Relaxed structures from a DFT study of Zn at the Σ3 (111)[1-10] symmetric tilt grain boundary (coherent twin) in fcc Ir

They can include metastable forms and reference structures, such as a clean host or a free molecule. Learned potentials proposed many of the starting structures, and made any amorphous part.

A bicrystal and its third vector (Ir143Zn), relaxed in r2SCAN:
144
Lattice="8.1564 -4.7091 0 8.1564 4.7091 0 0 0 26.6316" pbc="T T T"
Ir 6.117 -3.532 0
Ir 8.836 -3.532 0
Ir 2.04 -1.178 0
Ir 4.757 -1.177 0
Ir 7.477 -1.176 0
Ir 10.196 -1.176 0
Ir 12.916 -1.177 0
Ir 3.4 1.177 0
Ir 6.117 1.177 0
Ir 8.836 1.176 0
Ir 11.555 1.177 0
Ir 7.476 3.531 0
Ir 7.479 -4.316 2.226
Ir 3.4 -1.963 2.23
Ir 6.118 -1.963 2.229
Ir 8.837 -1.964 2.226
Ir 11.556 -1.963 2.229
Ir 2.038 0.393 2.226
Ir 4.759 0.392 2.231
Ir 7.477 0.392 2.23
Ir 10.196 0.392 2.23
Ir 12.915 0.392 2.23
Ir 6.118 2.746 2.23
Ir 8.837 2.746 2.229
Ir 4.758 -2.746 4.436
Ir 7.477 -2.748 4.436
Ir 10.195 -2.748 4.436
Ir 0.68 -0.392 4.436
Ir 3.4 -0.394 4.438
Ir 6.116 -0.394 4.436
Ir 8.836 -0.391 4.438
Ir 11.556 -0.393 4.436
Ir 14.272 -0.393 4.438
Ir 4.758 1.963 4.436
Ir 7.478 1.961 4.436
Ir 10.194 1.962 4.436
Ir 8.836 -3.532 6.663
Ir 2.04 -1.177 6.656
Ir 4.762 -1.18 6.668
Ir 7.478 -1.178 6.656
Ir 10.194 -1.178 6.656
Ir 12.911 -1.18 6.668
Ir 3.398 1.176 6.656
Ir 6.118 1.177 6.657
Ir 8.836 1.181 6.668
Ir 11.555 1.177 6.657
Ir 14.275 1.176 6.656
Ir 7.476 3.533 6.656
Ir 7.479 -4.317 8.885
Ir 6.113 -1.96 8.875
Ir 8.837 -1.965 8.885
Ir 11.56 -1.96 8.875
Ir 2.039 0.392 8.884
Ir 4.756 0.396 8.883
Ir 7.475 0.388 8.883
Ir 10.199 0.388 8.884
Ir 12.917 0.396 8.883
Ir 6.123 2.746 8.884
Ir 8.836 2.741 8.875
Ir 11.551 2.746 8.883
Ir 4.76 -2.745 11.09
Ir 7.476 -2.747 11.092
Ir 10.196 -2.747 11.091
Ir 3.388 -0.387 11.095
Ir 6.116 -0.396 11.09
Ir 8.836 -0.405 11.096
Ir 11.556 -0.396 11.09
Ir 14.284 -0.387 11.095
Ir 4.755 1.964 11.091
Ir 7.48 1.962 11.09
Ir 10.192 1.962 11.091
Ir 8.836 4.315 11.091
Zn 8.836 -3.532 13.315
Ir 2.048 -1.178 13.316
Ir 4.757 -1.178 13.315
Ir 7.481 -1.171 13.315
Ir 10.191 -1.171 13.315
Ir 12.915 -1.178 13.315
Ir 3.403 1.169 13.316
Ir 6.118 1.177 13.315
Ir 8.836 1.176 13.315
Ir 11.555 1.177 13.315
Ir 14.27 1.169 13.315
Ir 7.468 3.531 13.315
Ir 4.761 -2.746 15.54
Ir 7.476 -2.747 15.54
Ir 10.197 -2.748 15.539
Ir 3.389 -0.388 15.535
Ir 6.117 -0.396 15.54
Ir 8.837 -0.405 15.535
Ir 11.557 -0.396 15.54
Ir 14.285 -0.388 15.535
Ir 4.756 1.964 15.54
Ir 7.481 1.962 15.54
Ir 10.193 1.962 15.54
Ir 8.837 4.315 15.539
Ir 7.478 -4.317 17.747
Ir 8.836 -1.964 17.747
Ir 2.037 0.393 17.746
Ir 4.756 0.397 17.747
Ir 7.474 0.388 17.747
Ir 10.198 0.388 17.748
Ir 12.916 0.396 17.747
Ir 6.122 2.747 17.748
Ir 11.55 2.746 17.747
Ir 6.113 -1.96 17.756
Ir 11.56 -1.96 17.756
Ir 8.836 2.741 17.756
Ir 6.118 -3.533 19.975
Ir 8.836 -3.532 19.968
Ir 2.04 -1.176 19.975
Ir 4.762 -1.18 19.963
Ir 7.478 -1.178 19.975
Ir 10.195 -1.178 19.975
Ir 12.911 -1.18 19.963
Ir 3.398 1.175 19.975
Ir 6.117 1.177 19.974
Ir 8.836 1.181 19.963
Ir 11.555 1.177 19.974
Ir 7.476 3.532 19.975
Ir 4.759 -2.746 22.195
Ir 7.478 -2.748 22.195
Ir 10.195 -2.748 22.194
Ir 0.68 -0.392 22.194
Ir 3.4 -0.394 22.193
Ir 6.117 -0.394 22.195
Ir 8.837 -0.391 22.193
Ir 11.556 -0.394 22.195
Ir 14.273 -0.394 22.193
Ir 4.758 1.963 22.195
Ir 7.479 1.961 22.195
Ir 10.195 1.961 22.195
Ir 7.478 -4.316 24.405
Ir 3.399 -1.962 24.401
Ir 6.117 -1.962 24.403
Ir 8.836 -1.964 24.405
Ir 11.555 -1.962 24.403
Ir 2.037 0.393 24.405
Ir 4.758 0.392 24.401
Ir 7.477 0.393 24.401
Ir 10.195 0.393 24.401
Ir 12.914 0.392 24.401
Ir 6.117 2.747 24.401
Ir 8.836 2.747 24.403

A bicrystal and its third vector (Ir59Zn), relaxed in r2SCAN:
60
Lattice="4.0782 2.3546 0.0001 -5.4376 4.7091 0.0001 0.0001 0.0005 26.6292" pbc="T T T"
Ir 0.678 1.177 0
Ir -3.398 3.532 0
Ir -0.681 3.534 0
Ir 2.039 3.532 0
Ir -2.039 5.889 0
Ir -2.038 2.749 2.231
Ir 0.681 2.749 2.23
Ir 3.4 2.749 2.224
Ir -3.397 5.103 2.231
Ir -0.678 5.103 2.231
Ir -0.678 1.963 4.438
Ir 2.04 1.963 4.439
Ir -4.757 4.319 4.438
Ir -2.038 4.318 4.436
Ir 0.68 4.317 4.436
Ir 0.676 1.175 6.673
Ir -3.394 3.53 6.663
Ir -0.679 3.537 6.663
Ir 2.04 3.531 6.653
Ir -2.039 5.888 6.653
Ir -2.046 2.748 8.877
Ir 0.685 2.746 8.884
Ir 3.405 2.75 8.883
Ir -3.397 5.106 8.885
Ir -0.682 5.095 8.876
Ir -0.682 1.965 11.095
Ir 2.053 1.97 11.096
Ir -4.756 4.313 11.095
Ir -2.046 4.324 11.093
Ir 0.684 4.307 11.093
Zn 0.673 1.173 13.315
Ir -3.37 3.524 13.315
Ir 2.028 3.524 13.315
Ir -0.673 3.561 13.315
Ir -2.051 5.882 13.315
Ir -0.682 1.966 15.534
Ir 2.053 1.971 15.534
Ir -4.756 4.314 15.534
Ir -2.045 4.325 15.537
Ir 0.684 4.307 15.537
Ir 0.685 2.747 17.745
Ir 3.405 2.752 17.747
Ir -3.397 5.107 17.745
Ir -2.046 2.749 17.753
Ir -0.682 5.096 17.753
Ir 0.677 1.177 19.957
Ir -3.393 3.531 19.967
Ir -0.678 3.539 19.967
Ir 2.041 3.533 19.977
Ir -2.039 5.889 19.977
Ir -0.678 1.965 22.191
Ir 2.041 1.965 22.191
Ir -4.757 4.32 22.191
Ir -2.039 4.319 22.193
Ir 0.681 4.319 22.194
Ir 0.681 2.75 24.399
Ir 3.4 2.75 24.405
Ir -2.037 2.751 24.399
Ir -3.397 5.104 24.399
Ir -0.678 5.104 24.399

A bicrystal and its third vector (Ir35Zn), relaxed in r2SCAN:
36
Lattice="4.0782 -2.3546 0 4.0782 2.3546 0 0 0.0001 26.6147" pbc="T T T"
Ir 2.039 -1.175 0
Ir 4.758 -1.175 0
Ir 3.398 1.179 0
Ir 3.401 -1.959 2.23
Ir 2.036 0.396 2.23
Ir 4.758 0.391 2.23
Ir 0.679 -0.387 4.439
Ir 3.401 -0.393 4.439
Ir 6.114 -0.392 4.439
Ir 2.039 -1.176 6.649
Ir 3.398 1.179 6.649
Ir 4.758 -1.176 6.693
Ir 2.041 0.392 8.879
Ir 4.758 0.397 8.879
Ir 7.474 0.392 8.879
Ir 3.394 -0.388 11.102
Ir 6.121 -0.388 11.102
Ir 4.758 1.959 11.102
Ir 2.039 -1.175 13.308
Zn 4.758 -1.176 13.307
Ir 3.398 1.179 13.308
Ir 3.394 -0.388 15.513
Ir 6.121 -0.388 15.513
Ir 4.757 1.959 15.513
Ir 2.041 0.392 17.736
Ir 4.757 0.397 17.736
Ir 7.474 0.392 17.736
Ir 4.758 -1.176 19.922
Ir 2.039 -1.176 19.966
Ir 3.398 1.179 19.966
Ir 0.679 -0.387 22.176
Ir 3.401 -0.392 22.176
Ir 6.114 -0.392 22.176
Ir 3.4 -1.959 24.385
Ir 2.036 0.396 24.385
Ir 4.757 0.392 24.385
